PBE+U linear response, mean field run on FeMoCl₆ (iron molybdenum chloride) (Cc, no. 9), transition: Curie finished: mean-field Curie temperature by linear response = 269 K